crystal & space group & system & functional & result \\
\hline
Sc₂GaAlN₄ & Imm2, No. 44 & +1% [010] uniaxial strain & MACE-MPA-0+D3(BJ) (machine-learned potential) & strain energy E_s 0.862 meV per atom; axial stress under uniaxial loading (tensile positive) 2.668 GPa \\
ZrTaN₂ & P-6m2, No. 187 & - & PET-MAD-S 1.6 (machine-learned potential) & frequency of the lowest Γ-point optical mode (negative values denote imaginary frequencies) 153.6 1/cm \\